Calculated properties

Q: What does LAK on r²SCAN geometries give for an In atom (neighbours O at 2.13, 2.13, 2.18, 2.20, 2.23 and 2.37 Å; nearest metal Ga at 2.99 Å; 4.37 Å from the defect) at interstitial H (charge 0; as H on metal; nearest metals Zn at 1.7 Å, In at 2.2 Å, Ga at 2.7 Å, Ga at 3.1 Å and Ga at 3.2 Å) in glassy InGaZnO4 (remark: a learned potential made the glass; the structure isn't a minimum in HSE06; the isotropic part lacks core polarization; this form is never the stable one in HSE06)?
A: The isotropic hyperfine interaction with the indium-115 nucleus is -29.7 MHz, the smallest-magnitude principal value of the ¹¹⁵In hyperfine tensor is -29.0 MHz, the ¹¹⁵In hyperfine coupling tensor principal component (intermediate in magnitude) is -29.7 MHz and the principal ¹¹⁵In hyperfine coupling constant of greatest magnitude is -30.2 MHz.